Computed values

With r²SCAN, we obtain for Pd8Au2Te in Immm, No. 71 a principal EFG component Vzz at the Au site of 1.60 ×10²¹ V/m², an EFG asymmetry (Au) of 0.68, a magnitude of e²qQ/h at the Au site of 21.1 MHz and a maximum gold nuclear quadrupole resonance (NQR) frequency of 11.3 MHz.
With r²SCAN, we obtain for Cs2PtTeO6 in P-3m1 (at 300 K) a 50% thermal conductivity accumulation frequency at 100 nm grain size of 184 cm-1 and a 90% thermal conductivity accumulation frequency at 100 nm grain size of 333 cm-1.
Calculations on the TiAl/AlGaSb2 (001) interface with r2SCAN with HSE06 band edges (remark: this method failed a lab check: a barrier's change between two contacts on one III–V crystal; this method failed a lab check: a barrier's change between two nitrides or other such compounds on Si or Ge) yield an electron injection barrier of 0.46 eV and a hole injection barrier of 0.39 eV.
With r2SCAN with spin–orbit coupling, we obtain for Sr8Fe2Ru2O13 in C2/m, No. 12 a MAE density of 0.62 MJ/m³ and a magnetocrystalline anisotropy (MCA) of 0.36 meV per magnetic atom.
Calculations on CuIn3P2Te2 in P-4m2, No. 115 with HSE06 with spin–orbit coupling yield a Seebeck coefficient S of the undoped material at 300 K of -683 uV/K.
Calculations on a Fd-3m SrPd2 (110)/Fm-3m HgPo (110) junction with r2SCAN+rVV10 (remark: the work of separation and contact potential missed their lab checks) yield a contact potential difference Φ(SrPd2) − Φ(HgPo) of -1.56 eV.
With r2SCAN with HSE06 band edges, we obtain for Mo substituting for vanadium (Mo_V) in brannerite-type cadmium metavanadate in C2/m, No. 12 (at the allowed chemical potentials that minimize its formation energy) (remark: further charges may be stable) a charge-state +1 formation energy (EF at the VB maximum) of -2.42 eV and a charge-state 0 formation energy (EF at the VB maximum) of 0.59 eV.
With r²SCAN, we obtain for ScAg3Au in Cm, No. 8 a magnitude of e²qQ/h at the Au site of 129 MHz and a maximum gold nuclear quadrupole resonance (NQR) frequency of 64.6 MHz.
Calculations on CaNi3 in R-3m, No. 166 with r2SCAN with spin–orbit coupling yield a MAE density of 0.24 MJ/m³, a magnetocrystalline anisotropy (MCA) of 0.028 meV per magnetic atom, an anisotropy field of 2.9 T, a hardness parameter κ of 2.61 and a theoretical limit of the magnetic energy product (BH)_max of 9 kJ/m³.
Calculations on SrPS4 in P-1, No. 2 with r2SCAN+rVV10 shifted to the HSE06 gap yield a direct optical absorption onset E_onset at 10 μm⁻¹ of 4.25 eV and a maximum theoretical PV efficiency for a 0.5-micrometer-thick absorber (direct absorption only) of 1.0 %.
With r2SCAN+rVV10, we obtain for BaCe2CuSe5 in I4/mcm a band center ε_3d − E_VBM of occupied Cu states of -2.09 eV, a number of 4p electrons per selenium atom in filled states of 4.7 and a band center ε_4p − E_VBM of occupied Se states of -2.64 eV.
With r2SCAN+rVV10, we obtain for an I-42d ZnSnSb2 (100)/F-43m AgI (100) junction, coincidence cell 2 a dipole at the interface of -0.34 eV.
Calculations on paired Ru-on-Sr and Sr-on-Ru antisites in SrRuO4 in I4_1/a, No. 88 (charge: 0) with r²SCAN (remark: ends as another defect, in which an exchanged atom lies far from the site that it was given) yield a site-exchange energy for two neighboring atoms of 3.16 eV.
With r²SCAN, we obtain for Na4HgPt3O8 in C2/m, No. 12 a principal EFG component Vzz at the Hg site of 57.5 ×10²¹ V/m², an EFG asymmetry (Hg) of 0.17, a magnitude of e²qQ/h at the Hg site of 538 MHz and a maximum mercury nuclear quadrupole resonance (NQR) frequency of 270 MHz.
Calculations on a R-3m GeSb2Te4 (0001)/Fd-3m Si (111) junction with r2SCAN+rVV10 yield a work of separation of 0.79 J/m^2 and an interfacial dipole energy of 0.16 eV.
With r²SCAN, we obtain for a neutral Hf vacancy (VHf) in Hf4TiN4 in I4/m, No. 87 (under hafnium-rich conditions) (remark: ends as Ti on Hf's site, 4.5 Å from a vacancy of Ti) an E_form of 2.20 eV.
Calculations on CuIrF6 in P-1, No. 2 with r2SCAN+U yield a magnitude of e²qQ/h at the Ir site of 669 MHz and a maximum iridium nuclear quadrupole resonance (NQR) frequency of 338 MHz.
With r2SCAN with spin–orbit coupling, we obtain for AlSnSe in R-3m (remark: The undoped crystal's own electrons and holes change the coefficient by 10 μV/K or more up to 10²⁰ per cm³ at 300 K, up to 10²⁰ at 600 K and up to 10²¹ at 900 K, and the second set's often at heavier doping and lower temperature too. Those values, of which some even have their sign reversed, hang on the overlap, and on giving electrons and holes the same relaxation time. r2SCAN can close a real gap. HSE06 gives these bands no gap) a Seebeck coefficient S of the undoped material at 300 K of 2 uV/K.
With r2SCAN+rVV10 shifted to the HSE06 gap, we obtain for barium zirconium trisulfide in C2/m, No. 12 a direct contribution to the absorption coefficient at 589 nm of 19 per μm.
Calculations on La2Ir4ZnAs3 in P-4m2, No. 115 with r²SCAN yield a principal EFG component Vzz at the Zn site of -0.13 ×10²¹ V/m².
With r2SCAN+U, we obtain for KV(HPO3)2 in Cmc21 (at 300 K) a heat-capacity-weighted anharmonic phonon linewidth as a percentage of frequency of 4.7.
Calculations on Co on Si's site in amorphous Si3N4 (mean over sites) with HSE (remark: this method missed its lab check in oxides; a learned potential made the glass) yield a vertical transition level (-3 → -2) relative to the valence band maximum of 2.98 eV and a vertical (Franck–Condon) -3 → -2 transition level below the CBM of 1.20 eV.
With r²SCAN, we obtain for the 197Au Mössbauer parameters of Pd3Au2In2 in R-3m, No. 166 an Au Mössbauer ΔEQ of -1.11 mm/s, a principal EFG component Vzz at the Au site of -10.5 ×10²¹ V/m² and an EFG asymmetry (Au) of 0.00.
With r²SCAN, we obtain for the 197Au Mössbauer parameters of ordered Mg0.5Zn0.5Au in P4/mmm, No. 123 an Au Mössbauer ΔEQ of -0.62 mm/s, a principal EFG component Vzz at the Au site of -5.24 ×10²¹ V/m² and an EFG asymmetry (Au) of 0.84.